Computed values

HfNbIr2 [P4/mmm, #123] was studied in r2SCAN, where its plasma frequency equals 6.25 eV, its rms electron group velocity at EF equals 5.63 ×10⁵ m/s, its ρ0 × λ equals 7.94 ×10⁻¹⁶ Ω m², its lowest plasma frequency ωp equals 6.06 eV, its plasma frequency along the direction where it is highest equals 6.35 eV and its ρ × λ (best axis) equals 7.43 ×10⁻¹⁶ Ω m². Within r2SCAN, La6RhAg2C [P21/c, #14] is found to have a plasma frequency of 1.86 eV, an rms electron group velocity at EF of 1.96 ×10⁵ m/s, a ρ0 × λ of 30.5 ×10⁻¹⁶ Ω m², a lowest plasma frequency ωp of 1.70 eV, a plasma frequency along the direction where it is highest of 1.99 eV and a ρ × λ (best axis) of 27.7 ×10⁻¹⁶ Ω m². Y4As3Te [P63/mmc, #194] was studied in r2SCAN+rVV10, where its plasma frequency equals 2.81 eV, its rms electron group velocity at EF equals 5.92 ×10⁵ m/s, its ρ0 × λ equals 37.7 ×10⁻¹⁶ Ω m², its lowest plasma frequency ωp equals 1.18 eV, its plasma frequency along the direction where it is highest equals 3.34 eV and its ρ × λ (best axis) equals 27.4 ×10⁻¹⁶ Ω m². Within r2SCAN, LaMg3Ag4 [R-3m] is found to have a plasma frequency of 4.92 eV, an rms electron group velocity at EF of 5.52 ×10⁵ m/s, a ρ0 × λ of 12.6 ×10⁻¹⁶ Ω m², a lowest plasma frequency ωp of 4.19 eV, a plasma frequency along the direction where it is highest of 5.25 eV and a ρ × λ (best axis) of 11.5 ×10⁻¹⁶ Ω m².